{"formula": "the aqueous oxidation of the Ge-Si bond of Ge(SiH3)2(OH)-SiH3 (a cluster model of SiGe) by H2O2", "case": "3 further explicit waters, etchant at 1 mol/L, multistep oxidation", "xc": "ωB97M-V/SMD//B3LYP-D4", "remark": "this method missed its lab check", "electronic energy of the first intermediate relative to the separated reactants (with the bond whole) [kJ/mol]": 19.9, "electronic energy change from the isolated reactants to transition state 2 (hydrogen transfer) [kJ mol⁻¹]": 21.4, "electronic energy of the second intermediate relative to the separated reactants (with the bond whole) [kJ/mol]": -12.0, "electronic energy of the third intermediate relative to the separated reactants (with the bond broken and nothing in its place) [kJ/mol]": -17.5}